AgPd2RhSc4 (space group R-3m, No. 166) | PBEsol | C33: 182.5 GPa | C44: 42.28 GPa | Voigt-Reuss-Hill Poisson ratio ν_VRH: 0.340 | longitudinal sound velocity v_l (polycrystalline): 4.986 km/s | transverse elastic wave velocity in the polycrystal: 2.456 km/s | Debye temperature (elastic): 315.7 K